{"compound": "hydrogen-passivated (2×1) reconstruction of the germanium (001) surface, outside the reaction site", "system": "reaction C3H7* → H* + C3H6(g) (β-hydride elimination; the group's β H atom goes to the Ge atom that bore the alkyl) at the two atoms of one dimer (Ge-C3H7 and Ge-H), 2.56 nm² surface cell", "method": "r2SCAN+rVV10", "remark": "not checked against measurements", "reaction energy to the separated products [eV]": 1.48, "reaction energy, final state = products on the surface before desorption [eV]": 1.24, "desorption energy of the gas-phase product [eV]": 0.24}
{"compound": "SiClI(ads) → SiCl(ads) + I(ads) on CoSi2(110) with mixed Co/Si termination", "method": "optB88-vdW//rev-vdW-DF2", "remark": "not checked against measurements", "reaction energy with each species adsorbed separately [eV]": -0.48}
{"compound": "clean InP(001)-(2×4) in the mixed-dimer model", "system": "reaction Si2H6(g) → SiH3* + SiH3* (dissociative adsorption; SiH3 goes to the P atom and SiH3 to the In atom) at the two atoms of one dimer (bare In and bare P), 2.77 nm² surface cell", "method": "r2SCAN+rVV10", "remark": "not checked against measurements; the path's product lies well above the lowest", "reaction energy relative to the separated reactants [eV]": -0.05}
{"compound": "hydrogenation of the surface acac ligand to Hacac* by N2H4*, leaving NH2NH*, on Rh(100)", "system": "Hacac: acetylacetone (enol), acac: acetylacetonate", "method": "optB88-vdW//rev-vdW-DF2", "remark": "not checked against measurements", "reaction energy with each species adsorbed separately [eV]": -0.37}
{"compound": "Ru(10-10) with its terrace covered by 1.1 Cl per nm²", "system": "etch step *RuO + *Cl → RuOCl(g) (the Ru is an adatom, and takes Cl from the terrace), 0.92 nm² surface cell", "method": "r2SCAN+rVV10", "remark": "not checked against measurements; r2SCAN+rVV10's magnetism here may be an artefact", "ΔEr for forming the adsorbed products, before they desorb [eV]": -0.04, "ΔEr to the lowest-energy adsorbed product found [eV]": -0.43}
{"compound": "the reaction HfCpCl2* → HfCpCl* + Cl* on Hf/N-terminated HfN(100)", "method": "RPBE//rev-vdW-DF2", "remark": "this method puts whole depositions too far uphill", "reaction energy with each species adsorbed separately [eV]": -0.15}
{"compound": "CHOH(ads) → HCO(ads) + H(ads) on Al-terminated D023-ZrAl3(110)", "method": "r2SCAN+rVV10//rev-vdW-DF2", "remark": "not checked against measurements", "reaction energy with each species adsorbed separately [eV]": -0.77}
{"compound": "the reaction HCOOH* → HCO* + OH* on Mo(321) precovered with 9.0 CO per nm²", "system": "1.11 nm² cell", "method": "optB88-vdW//rev-vdW-DF2", "remark": "not checked against measurements; the surface itself rearranges; the layer rearranges into a higher form than its reference, and a lower one may exist; the layer has a lower arrangement that the search missed; the search may have missed a lower arrangement of the layer", "reaction energy with each species adsorbed separately [eV]": -1.27}
{"compound": "the reaction CH2CCH(CH2)O* + O* → CH2CH(O)CCH* + OH* on Ir(100)", "method": "rev-vdW-DF2", "remark": "not checked against measurements", "reaction energy with each species adsorbed separately [eV]": -0.36}
{"compound": "CH3NH* → CH2NH* + H* on the Al-terminated NiAl(100) surface", "method": "RPBE//rev-vdW-DF2", "remark": "not checked against measurements", "reaction energy with each species adsorbed separately [eV]": 0.00}
{"compound": "the reaction PtF* → Pt* + F* on Pt(111)", "method": "rev-vdW-DF2", "remark": "this method puts whole depositions too far uphill", "reaction energy with each species adsorbed separately [eV]": 0.92}
{"compound": "C2H5* → CH3CH* + H* on η2-CuAl(001) (Al/Cu-terminated, axis convention b < c < a)", "method": "RPBE//rev-vdW-DF2", "remark": "not checked against measurements", "reaction energy with each species adsorbed separately [eV]": 0.64}
{"compound": "non-crystalline ZnSnO3", "system": "reaction Zn-O + H2 → Zn-H + H-O of one molecule with one Zn-O bond, for one 2 Å Zn–O bond chosen for a low-energy transition state, attacked Zn bonded to 4 O, leaving O bonded to 1 Zn and 2 Sn at 102° and 117° to that bond", "method": "PBE0-D3(BJ) on r2SCAN+rVV10 geometries", "remark": "the same calculation in r2SCAN+rVV10 missed its lab check on reaction energies; a learned potential made the glass; other bonds change too; the search is unsure in glasses with a metal; reducing the cations instead may be far more favourable", "product-state energy with the free molecule plus empty glass as the zero of energy (negative = more stable) [eV]": 0.44}
{"compound": "α-cristobalite SiO2(101) slab terminated by 4.9 single Si–OH groups per nm² of surface", "system": "etch step (*CH2)SiF(CH3)2 + HF(g) + NH3(g) → *CH3 + NH3(g) + SiF2(CH3)2(g) (HF breaking the last Si-C back bond, with NH3 as the proton's relay), 1.63 nm² surface cell", "method": "HSE06-D3(BJ)//r2SCAN+rVV10 with a ωB97M-V cluster correction", "remark": "not checked against measurements", "relative energy of the separated products (separated reactants = 0) [eV]": -1.08, "reaction energy from separated reactants to adsorbed products [eV]": -2.17, "product desorption energy (total for both gas molecules) [eV]": 1.09}
{"compound": "SiH3Cl* dissociation to SiH3* and Cl* on N(CH3)2-precovered (3.7 nm⁻²), Si-terminated C54-TiSi2(111)", "system": "surface cell area 1.36 nm²", "method": "RPBE//rev-vdW-DF2", "remark": "not checked against measurements; an adsorbed state may be short-lived; it may split as it lands", "reaction energy with each species adsorbed separately [eV]": 0.48}
{"compound": "LaF3(0001)", "system": "ligand transfer F* + TiCl4 → Cl* + TiFCl3, which hands Cl to a top La atom (originally bonded to 9 F; already with 2 Cl in place of as many F), 1.33 nm² surface cell", "method": "rev-vdW-DF2//r2SCAN+rVV10", "remark": "not checked against measurements; other bonds change too", "ΔEr from isolated reactants to desorbed products [eV]": -0.21, "reaction energy from the separated reactants to the adsorbed products, before desorption [eV]": -1.27, "desorption energy of the volatile product [eV]": 1.06}